| formula | space group | system | functional | result |
|---|---|---|---|---|
| MgZnO2 | P4/mmm | -1.5% uniaxial strain along [110] | rigid-ion Morse (force field) | strain-induced change in total energy 1.720 meV atom⁻¹; uniaxial stress (+ tensile, − compressive) -4.078 GPa |
| rutile TiO₂ | - | applied [110]–[001] shear of +1.8% | SCAN+rVV10 | strain-induced change in total energy 1.426 meV atom⁻¹; shear stress 2.378 GPa |
| Ga₂Al₂BP₅ | R3m | under biaxial strain of +0.5% in the (10-10) plane | r²SCAN | strain-induced change in total energy 0.602 meV atom⁻¹; avg. in-plane stress (+ = tension) 1.026 GPa |
| HfTa₂WO₁₀ | P4mm | applied [110]–[001] shear of +3.6% | CHGNet 0.3.0 (machine-learned potential) | strain-induced change in total energy 1.678 meV atom⁻¹; shear stress 0.907 GPa |
| NBrCl | P-1 | under biaxial strain of +1.6% in the (100) plane | rVV10 | strain-induced change in total energy 0.627 meV atom⁻¹; avg. in-plane stress (+ = tension) 0.229 GPa |
| In₂Ga₃P₄Sb | R3m | under biaxial strain of +1.6% in the (0001) plane | r2SCAN+D3(BJ)-ATM | strain-induced change in total energy 5.742 meV atom⁻¹; avg. in-plane stress (+ = tension) 2.347 GPa |
| Ti₃Mo₂Si₂C₇ | R3m | under biaxial strain of -2.25% in the (0001) plane | SevenNet-0 (machine-learned potential) | strain-induced change in total energy 8.051 meV atom⁻¹; avg. in-plane stress (+ = tension) -4.873 GPa |
| Mg₂Sn₂P₃As | C2 | under biaxial strain of +0.75% in the (001) plane | PET-MAD-S 1.6 (machine-learned potential) | strain-induced change in total energy 0.743 meV atom⁻¹; avg. in-plane stress (+ = tension) 0.623 GPa |